amorphous Ga-Zn mixed oxide with a molar Ga-to-Zn ratio of 1:2, Zn atom (bonded to 4 O; 2.83 Å from the defect) at interstitial H (charge -1; as H on metal; nearest metals Zn at 1.7 Å, Ga at 1.8 Å, Ga at 2.7 Å, Zn at 2.8 Å and Zn at 3.0 Å); r2SCAN (remark: such values missed their lab check; a learned potential made the glass; usually not the lowest form at this charge; includes a lasting rearrangement of the glass); quadrupole coupling C_Q of ⁶⁷Zn: -19.5 MHz; field-gradient asymmetry η: 0.69
amorphous In-Ga-Zn oxide (In:Ga:Zn = 5:1:3), Zn atom (bonded to 4 O; 3.85 Å from the defect) at interstitial H (charge -1; as a hydroxyl; nearest metals In at 2.3 Å, Zn at 2.5 Å, In at 2.5 Å, In at 2.7 Å and Zn at 3.0 Å); HSE06 on r2SCAN geometries (remark: such values missed their lab check; a learned potential made the glass; metals trap two of the electrons, and in HSE06 such forms are almost never as stable as charge +1; includes a lasting rearrangement of the glass); quadrupole coupling C_Q of ⁶⁷Zn: 21.0 MHz
amorphous Ga-Zn oxide (Ga:Zn = 1:5), Zn atom (bonded to 4 O and 1 H; to 4 O without the defect; 1.95 Å from the defect) at an O vacancy with one H 2.6 Å away (charge -1; as H on metal; the missing O was bonded to 1 Ga and 2 Zn; the metals nearest to the vacant site are Zn at 1.4 Å, Zn at 1.5 Å, Zn at 1.8 Å, Ga at 2.5 Å and Zn at 2.9 Å); LAK on r2SCAN geometries (remark: such values missed their lab check; a learned potential made the glass; it may ionize in a larger cell; metals trap two of the electrons, and in HSE06 such forms are almost never as stable as charge +1); quadrupole coupling C_Q of ⁶⁷Zn: 16.1 MHz
amorphous In-Zn oxide (In:Zn = 1:1), Zn atom (bonded to 5 O; to 4 O without the defect; 2.51 Å from the defect) at interstitial H (charge -1; as a hydroxyl; nearest metals Zn at 2.5 Å, Zn at 2.7 Å, In at 2.8 Å, In at 2.8 Å and In at 3.0 Å); LAK on r2SCAN geometries (remark: such values missed their lab check; a learned potential made the glass; it may ionize in a larger cell; metals trap two of the electrons, and in HSE06 such forms are almost never as stable as charge +1); quadrupole coupling C_Q of ⁶⁷Zn: 16.7 MHz